DFT results

We ran ωB97M-V/SMD//B3LYP-D4 on water-solvated Zr(OH)2F-OZr(OH)3 (initial state, bond at the dash not yet attacked) and found that its WBI of the Zr–O bond to the leaving group is 0.92, its intrinsic atomic orbital partial charge on the central zirconium atom is 1.89 e, its leaving-oxygen IAO charge is -0.83 e, its orbital energy of the HOMO is -11.000 eV and its orbital energy of the possibly diffuse LUMO is 0.505 eV. When the second transition state in the aqueous cleavage of the Zr-O bond of Zr(OH)2F-OZr(OH)3 (a cluster model of ZrO2) by H2O2 (keeping its O-O bond) (3 further explicit waters, etchant at 1 mol/L, a path on which the metal first binds the new group; at this point: H transfer) is calculated with ωB97M-V/SMD//B3LYP-D4, the WBI of the Zr–O bond to the leaving group is 0.49, the intrinsic atomic orbital partial charge on the central zirconium atom is 1.76 e and the leaving-oxygen IAO charge is -0.83 e. When water-solvated ZrF3-OZr(OH)3 (initial state, bond at the dash not yet attacked) is calculated with ωB97M-V/SMD//B3LYP-D4, the WBI of the Zr–O bond to the leaving group is 1.05, the intrinsic atomic orbital partial charge on the central zirconium atom is 2.01 e, the leaving-oxygen IAO charge is -0.82 e, the orbital energy of the HOMO is -11.290 eV and the orbital energy of the possibly diffuse LUMO is 0.469 eV.